rev-vdW-DF2 predicts that a 6-atom magnesium cluster supported on monolayer HfS2 in the 1T phase (lowest-lying isomer found, unreacted with the support) (remark: the same calculation in r2SCAN+rVV10 missed its lab check) has a cluster binding energy per atom vs. separated adatoms on the surface (positive = bound) of -0.14 eV, a detachment energy of one atom to an isolated adatom of -0.21 eV, a per-atom energy with the bulk metal as zero of 0.17 eV, a per-atom atomization energy of the supported cluster, to free atoms and the bare surface of 1.20 eV, a ΔE of fission into supported clusters of size 4 and 2 of 0.19 eV and a ΔE of fission into supported clusters of size 3 and 3 of -0.01 eV. DD-PBE0 on HSE06 geometries gives the Si-vacancy pair (SiLa–VO) in hexagonal lanthanum sesquioxide (charge +2, spin 1/2, on the O site with 6 La at a mean 2.73 Å, about Cs symmetry, nucleus: La with 6 O at 2.33 to 2.66 Å, 3.85 Å from the atom with the most spin, mean of 2 alike) (remark: the isotropic part lacks core polarization) an A_iso(¹³⁹La) of 186 MHz and a ¹³⁹La dipolar hyperfine term A_dip (A∥ = A_iso + 2A_dip) of 25.1 MHz. r²SCAN+rVV10 predicts that the reaction O-H* + SiH4 → O-SiH3* + H2 (first ligand exchange) on hydroxylated m-HfO2(-111) with 2.3 terminal and 2.3 bridging OH per nm² (A_cell = 1.31 nm²) (remark: this method missed its lab check on barriers; the saddle may be that of another motion) has a ΔE‡ relative to the adsorbed reactants of 0.50 eV, a transition-state energy relative to the separated reactants of 0.01 eV, a reverse barrier from the adsorbed products of 1.19 eV and an overall ΔE‡ including the desorption step (greatest rise from any state to any that follows it) of 0.50 eV. PBEsol ΔSCF on r²SCAN geometries gives an O atom (bonded to 3 Al at 1.73 to 1.90 Å; bonded to the added Al; 2.8 Å into the amorphous Al2O3 from the electrode's outer plane) at Al on Mo's site (1.0 Å outside the electrode's outer plane) in a stack of sandwich of non-crystalline Al2O3 between molybdenum (110) slabs enriched in oxygen by 6.2 atoms per nm² (remark: atoms' shifts narrowly missed their lab check; one small model of the interface; the stack has a lower, rebuilt form; the shift's zero is unsure by a few tenths of an eV) an O 1s XPS chemical shift from the mean binding energy 3–5.5 Å from the metal electrode in defect-free amorphous Al2O3 of -0.34 eV, an initial-state binding-energy shift ΔE_init of O 1s w.r.t. the site average in pristine a-Al2O3 at a distance of 3 to 5.5 Å from the metal of -0.06 eV and a final-state relaxation contribution to the O 1s BE shift relative to the average for atoms 3 to 5.5 Å from the metal in pristine amorphous Al2O3 of -0.28 eV. transition-state theory with Eckart tunneling on ωB97M-V//ωB97X-D3(BJ) predicts that the gas-phase ligand exchange Cu(P(CH3)3)(acac) + Al(CH3)3 → Cu(P(CH3)3)(CH3) + Al(acac)(CH3)2 (acac: acetylacetonate) (remark: not checked against measurements; a far lower saddle may exist; overstated, as the saddle lies below the reactants) has a log10 P_rxn (per collision, T = 100 °C, high-pressure limit) of -2.6, a log10 P_rxn (per collision, T = 200 °C, high-pressure limit) of -3.5, a log10 P_rxn (per collision, T = 300 °C, high-pressure limit) of -4.2 and a log10 P_rxn (per collision, T = 400 °C, high-pressure limit) of -4.6. HSE06 hybrid DFT predicts that the Zr-vacancy pair (ZrAl–VN) in AlN (aluminium nitride) (charge -1, spin 1/2, about Cs symmetry, nucleus: Al with 3 N at 1.92 to 1.95 Å, 2.85 Å from the atom with the most spin, mean of 2 alike) has a quadrupole coupling constant CQ(²⁷Al) of -4.83 MHz, a η of 0.33, a Voronoi spin population of the atom of 0.143 electrons, a PAW-sphere s spin population of the atom of 0.021 electrons, a spin-up minus spin-down p occupation in the atom's PAW sphere of 0.029 electrons and a d-projected spin magnetization within the atom's PAW sphere of 0.005 electrons. RPBE//r²SCAN+rVV10 gives the ligand transfer F* + NbCl5 → Cl* + NbFCl4, which hands Cl to a top Ga atom (originally bonded to 5 F) on GaF3(01-12) at its fivefold site (2.01 nm² cell) (remark: not checked against measurements) an energy of the most strongly bound state found relative to the separated reactants of -0.63 eV. rev-vdW-DF2//r²SCAN+rVV10 predicts that the etch step CH3F(g) → CH3 (on 3 Ta) + F (on 3 Ta) (CH3F breaking its C-F bond) on bare θ-TaN(0001), Ta-terminated (0.89 nm² slab cell) (remark: not checked against measurements; its electronic state is in doubt; the surface is metastable, as it has a lower form) has an E_ads of the reactant prior to reaction (more negative = stronger binding) of -0.38 eV and a ΔE from the separated reactants to the product of -4.24 eV. binary-encounter-Bethe (BEB) theory on Hartree-Fock orbitals with an ωB97M-V threshold predicts that gaseous WCl5(NMe3) (name: pentachloro(trimethylamine)tungsten) (remark: not checked against measurements; its ionization threshold is unsure) has a kiz (Maxwellian, Te = 2 eV) of 4.7e-16 m³/s, a kiz (Maxwellian, Te = 3 eV) of 4.4e-15 m³/s, a kiz (Maxwellian, Te = 5 eV) of 3.3e-14 m³/s and a kiz (Maxwellian, Te = 10 eV) of 1.9e-13 m³/s. r2SCAN meta-GGA gives a (V_O + 2F) defect near the interface of Al2O3 with the In0.5Ga0.5As(110) substrate (in amorphous Al2O3, 0.3 Å from interface 1, where Al2O3 meets the top (110) surface of In0.5Ga0.5As) (remark: one site in one model; includes a wider rearrangement of the stack; not checked against measurements) an E_bind(2 F) referenced to free atoms, positive for binding, q = 0 for both initial and final states of 9.89 eV, a binding energy relative to 2 atomic F (positive if bound), EF = 0 at the In0.5Ga0.5As VBM of 9.89 eV, an energy gained on binding 2 isolated fluorine atoms, Fermi level at mid-gap of In0.5Ga0.5As of 9.89 eV and an energy released on binding 2 free F atoms, EF = E_CBM of In0.5Ga0.5As of 9.89 eV. PBEsol ΔSCF on r²SCAN+rVV10 geometries gives an F atom (bonded to 3 Cu of the surface) of the adsorbed product of the step MoF6 → MoF5* + F* on bare Cu(111) surface (adsorbed at a surface density of 1.14 × 10¹⁴ per cm²) (remark: its lab check passed, but had no case like this; may be in another magnetic state; the product may have lower forms) a F 1s core-level binding energy (CLBE, Fermi-level reference, aligned to one measured peak) of 682.94 eV. HSE06-D3(BJ)//r²SCAN+rVV10 predicts that the ligand transfer F* + PCl3 → Cl* + PFCl2, which hands Cl to a top Li atom (originally bonded to 5 F) on LiF(100) (1.18 nm² cell) (remark: not checked against measurements) has an E_ads of the reactant prior to reaction (more negative = stronger binding) of -0.64 eV and an overall reaction energy for the lowest-energy surface structure found, separated reactants to separated products of -0.13 eV. r²SCAN on r²SCAN+rVV10 geometries gives a slab model of the monoclinic ZrO2 (111) surface (P21/c, free-standing, 6 cation layers) (unpassivated, 1 Ge on Zr sites per 49 Å² surface cell, dopants in the central layers) (remark: not checked against measurements) a ΔE_sol(Ge) (rutile GeO2 in, monoclinic ZrO2 out) of 1.086 eV per Ge and a magnitude of the doping-induced change in the vacuum-level step of 0.21 eV. DLPNO-CCSD(T)/CBS//B3LYP-D4 plus ωB97M-V/SMD solvation predicts that the aqueous cleavage of the Si-Si bond of SiH3-SiH3 (a cluster model of silicon) by F⁻ (2 further explicit waters, etchant at 1 mol/L, associative path) (remark: this method missed its lab check; the change with temperature is unreliable; rough, as its top isn't a saddle) has a log₁₀(k_TST/s⁻¹) per bond (80 °C, [etchant] = 1 M) of 0.6. HSE06 on r²SCAN geometries gives a Zn atom (bonded to 4 O; 3.84 Å from the defect) at an O vacancy holding one H (charge -1; as H on metal; the missing O was bonded to 4 In; nearest metals In at 1.9 Å, In at 2.0 Å, In at 2.3 Å, In at 2.9 Å and Zn at 3.7 Å) in amorphous In-Zn-O with In:Zn = 5:1 (remark: such values missed their lab check; a learned potential made the glass; it may ionize in a larger cell; metals trap two of the electrons, and in HSE06 such forms are almost never as stable as charge +1) a C_Q(⁶⁷Zn) of 24.3 MHz. r²SCAN+rVV10 on rev-vdW-DF2 geometries predicts that an ordered monolayer of the sulfonic acid C18H38O3S (R-SO3H → RSO3* + H*, R = octadecyl, H* on a surface anion) on pristine (100) face of MgO (molecules packed at 3.79 per nm², 1 to a cell) (remark: this kind of calculation missed its lab check; such changes were mostly too negative) has a surface-dipole contribution to the work function change on coating (vacuum-level step, no band bending) of 0.96 eV.